compound & system & theory & remark & result \\
\hline
O interstitial in a stack of amorphous HfO2 between two TiN(001) electrodes & 9.0 Å from the outermost electrode plane at interface 1, in a-HfO2, 8.6×10¹³ cm⁻² & DFT-r2SCAN & one site in one model; includes a wider rearrangement of the stack; a lone defect's would differ; only one void was searched; not checked against measurements & formation energy at the metal gate Fermi level, chemical potential from O2 molecules -3.93 eV \\
Cl on O's site in a stack of amorphous HfO2 between W(110) electrodes with 6.2 more O per nm² & interface #1, 1.6 Å from the electrode's outermost atomic layer, first shell of 1 Hf and 2 W, 8.8×10¹³/cm² & DFT-r2SCAN & one site in one model; includes a wider rearrangement of the stack; not checked against measurements & formation energy with the electron reservoir at the electrode Fermi level and Cl2 and O2 molecules as the atomic reservoirs 4.74 eV \\
La_Hf in the Mo(110)/m-HfO2(010)/Mo(110) stack & in monoclinic HfO2, 10.4 Å from the outermost electrode layer at interface 1, site with 7 O nearest neighbours, areal density 9.4×10¹³ cm⁻² & DFT-r2SCAN & one site in one model; not checked against measurements & formation energy at the electrode Fermi level, referenced to dhcp La and hcp Hf 1.00 eV \\
O interstitial in a TiN(001)/amorphous ZrO2/TiN(001) stack with 5.2 additional O per nm² & separation of 1.7 Å from the electrode's top atomic plane facing interface 2, areal concentration 8.6×10¹³ cm⁻² & DFT-HSE06 & one site in one model; includes a wider rearrangement of the stack; not checked against measurements & formation energy at the metal gate Fermi level, chemical potential from O2 molecules -1.23 eV \\